{"formula": "Nb_2 cluster on Mo(110) with a 1/2 ML (2×1) O overlayer in threefold hollows", "case": "minimum-energy geometry found, adsorbate–surface reaction allowed", "xc": "DFT (PBEsol)", "remark": "the same calculation in r2SCAN+rVV10 missed its lab check; it reacts with the surface, and a lower structure may well be missing", "E_b/n relative to isolated adatoms (positive = attractive) [eV]": 1.01, "per-atom energy with the bulk metal as zero [eV]": 0.22}
{"formula": "CH₃CH₂OH on the Ru(0001) surface at a cod precoverage of 1.3 molecules nm⁻²", "case": "1.59 nm² cell, cod: 1,5-cyclooctadiene", "xc": "rev-vdW-DF2", "largest C-H bond length inside the adsorbate [Å]": 1.11, "d_C–C of the adsorbed species [Å]": 1.51, "d(C–O) in the adsorbate [Å]": 1.45, "d(O–H) in the adsorbate [Å]": 0.99}
{"formula": "clean Co(0001)", "case": "O atom (bonded to C, and to 3 Co of the surface) of intact adsorbed acetone, adsorbed at a surface density of 1.19 × 10¹⁴ per cm²", "xc": "r2SCAN ΔSCF on r2SCAN+rVV10 geometries", "O 1s binding energy (referenced to the Fermi level, calibrated to one measured line) [eV]": 531.39}
{"formula": "molybdenite (MoS₂)", "sg": "P6₃/mmc", "case": "pair made of C incorporated on the S sublattice and C incorporated on the S sublattice, 2H polytype, at the measured lattice, charge -1, D3h symmetry, local vibrational mode: the 2nd highest of 5, shared by the defect's C and C, 2-fold degenerate", "xc": "DFT (r2SCAN)", "proportion of the vibrational mode's kinetic energy carried by the other atom of the defect's C pair": 0.45, "kinetic energy distribution (KED) fraction for one of the two C atoms in the defect": 0.45, "fraction of the mode's kinetic energy on a Mo atom 2.03 Å from the defect's C atom (largest fraction among 3 such atoms)": 0.03, "fraction of the mode's kinetic energy on a Mo atom 2.03 Å from the defect's C atom (2nd largest fraction among 3 such atoms)": 0.03, "fraction of the mode's kinetic energy on a Mo atom 2.03 Å from the defect's C atom (3rd largest fraction among 3 such atoms)": 0.03}